{"compound": "NiTa2S4", "system": "freestanding sheet", "method": "PBE+SOC", "work function φ [eV]": 5.60}
{"compound": "Ti3S5Te", "system": "freestanding sheet", "method": "PBE", "remark": "doubtful", "work function φ [eV]": 5.25}
{"compound": "GeGaSbTe4", "system": "freestanding sheet", "method": "PBE", "remark": "doubtful", "work function φ [eV]": 4.46}
{"compound": "ReSeTe", "system": "freestanding sheet", "method": "r2SCAN", "work function φ [eV]": 4.23}
{"compound": "Hf4S4Te3Se", "system": "sheet", "method": "LDA", "work function φ [eV]": 4.98}
{"compound": "WNbTe4", "system": "freestanding sheet, isotropic in-plane strain of +2%", "method": "rSCAN", "work function φ [eV]": 5.10}
{"compound": "TiS2", "system": "sheet", "method": "PBEsol", "remark": "doubtful", "work function φ [eV]": 5.71}
{"compound": "HfTaSe4", "system": "freestanding sheet, in-plane uniaxial ε = -1%, ⊥ shortest lattice translation", "method": "PBE", "work function φ [eV]": 4.82}
{"compound": "LuNbSe4", "system": "freestanding sheet, in-plane uniaxial ε = +0.75%, ⊥ shortest lattice translation", "method": "PBE", "work function φ [eV]": 5.70}
{"compound": "C", "system": "freestanding sheet, isotropic in-plane strain of +2%", "method": "revTPSS", "work function φ [eV]": 4.32}
{"compound": "TaW2S5Se", "system": "freestanding sheet", "method": "vdW-DF-cx", "remark": "doubtful", "work function φ [eV]": 5.86}
{"compound": "Sn2VSe6", "system": "freestanding sheet, isotropic in-plane strain of +1.5%", "method": "LDA", "work function φ [eV]": 5.87}
{"compound": "HfZrTaS6", "system": "freestanding sheet, isotropic in-plane strain of +0.75%", "method": "PBE", "work function φ [eV]": 5.20}
{"compound": "CuTe", "system": "freestanding sheet, isotropic in-plane strain of +1.5%", "method": "PBEsol", "work function φ [eV]": 4.54}
{"compound": "CrSe2", "system": "freestanding sheet", "method": "PBE", "remark": "not the ground state", "work function φ [eV]": 5.52}
{"compound": "Zn2In2S5", "system": "freestanding sheet, isotropic in-plane strain of +1%", "method": "LDA", "remark": "doubtful", "work function φ [eV]": 4.12}
{"compound": "Ni2AsI", "system": "freestanding sheet", "method": "LDA", "remark": "doubtful", "work function φ [eV]": 5.38}
{"compound": "TaSe2", "system": "freestanding sheet", "method": "PBE", "work function φ [eV]": 5.39}
{"compound": "CoSBr", "system": "sheet", "method": "LDA", "work function φ [eV]": 5.72}
{"compound": "WVTe4", "system": "freestanding sheet, fixed WMoTe4 cell", "method": "LDA", "remark": "doubtful", "work function φ [eV]": 5.07}
{"compound": "Cr3CoS4Br4", "system": "freestanding sheet, uniaxial Δa/a_0 = +1.2%, with a the shortest lattice vector", "method": "PBE", "work function φ [eV]": 5.76}
{"compound": "SnPtTe4", "system": "freestanding sheet", "method": "LDA", "work function φ [eV]": 4.93}
{"compound": "ReSSe", "system": "sheet", "method": "WC", "work function φ [eV]": 4.28}
{"compound": "Ge2SSe3", "system": "sheet", "method": "PBEsol", "remark": "doubtful", "work function φ [eV]": 5.53}